crystal, system, method, remark, result
an O vacancy near the interface of amorphous HfO2 on amorphous In3GaZn2O8, "1.2 Å into the amorphous In3GaZn2O8 from interface 1, total charge 0, reaction: the O vacancy + H2 → 2 H on its cations", HISS, one path at one site in one model; not checked against measurements, "Ea,fwd 1.00 eV; energy of the transition state relative to the final state 1.66 eV; reaction energy, ΔE -0.67 eV"
O vacancy near the interfaces of Hf0.5Zr0.5O2 over SiO2 on Si(001), "1.7 Å into the amorphous Hf0.5Zr0.5O2 from interface 2, the first interface of SiO2 with Hf0.5Zr0.5O2, total charge +1, reaction: H in the O vacancy → the vacancy + H on a nearby anion", DFT (r2SCAN), one path at one site in one model; not checked against measurements, "Ea,fwd 2.06 eV; energy of the transition state relative to the final state 0.19 eV; reaction energy, ΔE 1.87 eV"
near-interface Ge dangling bond with three O back-bonds at GeO2/Ge(001), "3.7 Å into the amorphous GeO2 from interface 2, total charge 0, reaction: Ge• + HCl → Ge-Cl + H", LC-ωPBE, "one path at one site in one model; the released atom ends up bonded, not free; an end point may not be fully relaxed; more than one step, with one saddle converged; the path dips below its start; not checked against measurements", "Ea,fwd 1.49 eV"
near-interface Ge dangling bond with three Ge–Si back bonds in the SiO2/unstrained Si0.75Ge0.25(001) system, "0.5 Å into the Si0.75Ge0.25 from interface 2, total charge 0, reaction: Ge• + H2 → Ge-H + H", DFT (r2SCAN), one path at one site in one model; a doubtful saddle; no saddle lies above both ends; the same calculation in HSE06 missed its lab check, "Ea,fwd 1.43 eV"
a C dangling bond (backed by three Si) near the interface of SiO2 on the polar faces of 4H-SiC, "0.8 Å into the 4H-SiC from interface 2, the C face, (000-1), of 4H-SiC against SiO2, total charge 0, reaction: among the atoms of C• + HCl, a step that breaks Cl-H and forms Si-Cl and O-H", LC-ωPBE, one path at one site in one model; a more direct path may be much lower; not checked against measurements, "Ea,fwd 1.67 eV; energy of the transition state relative to the final state 0.39 eV"
regular near-interface Si–Si bond in SiO2/Si(001) model 3, "1.6 Å into the Si from interface 1, total charge +1, reaction: Si-H-Si → Si-Si + H on a nearby anion", DFT (r2SCAN), one path at one site in one model; not checked against measurements, "Ea,fwd 1.42 eV"
"unbroken, regular Si-O bond in the vicinity of the a-SiO2-on-a-InGaZnO4 interface (model no. 2)", "0.8 Å into the amorphous SiO2 from interface 2, total charge 0, reaction: Si-O + H2O → Si-OH + H-O", DFT (r2SCAN), "one path at one site in one model; an end point may not be fully relaxed; more than one step, with one saddle converged; not checked against measurements", "Ea,fwd 1.09 eV"
"dangling bond on a silicon atom with two nitrogen and one oxygen nearest neighbors, in the vicinity of the Si4O5N2/Si(001) interface", "4.1 Å into the amorphous Si4O5N2 from interface 1, total charge 0, reaction: Si-H + H2O → Si-OH + H2", DFT (r2SCAN), "one path at one site in one model; an end point may not be fully relaxed; more than one step, with one saddle converged; not checked against measurements", "Ea,fwd 0.03 eV; energy of the transition state relative to the final state 1.96 eV"
regular Hf-O bond near the interface of orthorhombic Hf0.5Zr0.5O2(100) on amorphous SiO2, "0.2 Å into the orthorhombic Hf0.5Zr0.5O2 from interface 1, total charge 0, reaction: among the atoms of Hf-O + H2O, a step that breaks Hf-O, O-Si and O-H and forms O-H", r2SCAN+rVV10, one path at one site in one model; a more direct path may be much lower; not checked against measurements, "Ea,fwd 0.97 eV; energy of the transition state relative to the final state 0.73 eV"
As DB (AsGaIn back-bonded) near Al2O3/In0.5Ga0.5As(001) with As termination, "1.3 Å into the In0.5Ga0.5As from interface 1, the upper As-terminated (001) face of In0.5Ga0.5As against Al2O3, total charge 0, reaction: As• + HF → As-F + H", hybrid DFT (HSE06), "one path at one site in one model; the dangling bond's spin starts on another atom; the released atom ends up bonded, not free; an end point may not be fully relaxed; may include a change elsewhere in the stack; more than one step, with one saddle converged; the path dips below its start; not checked against measurements", "Ea,fwd 1.40 eV"
"silicon dangling bond backed by one germanium, one oxygen and one silicon atom near the interface of HfO2/SiO2 on Si0.75Ge0.25(001) strained to the silicon lattice", "0.6 Å into the Si0.75Ge0.25 from interface 1, the upper (001) face of Si0.75Ge0.25 against SiO2, total charge 0, reaction: Si-H → H in one of that atom's back bonds", HISS, one path at one site in one model; the same calculation in HSE06 missed its lab check, "Ea,fwd 2.43 eV; energy of the transition state relative to the final state 0.07 eV; reaction energy, ΔE 2.36 eV"
O vacancy near the interface of monoclinic HfO2 with its (001) face on amorphous SiO2, "6.0 Å into the amorphous SiO2 from interface 1, total charge 0, reaction: Si-Si + H2 → Si-H + H-Si", hybrid DFT (HSE06), one path at one site in one model; an end point may not be fully relaxed; the path dips below its start; the reactants have a lower arrangement; not checked against measurements, "Ea,fwd 2.49 eV; reaction energy, ΔE -0.02 eV"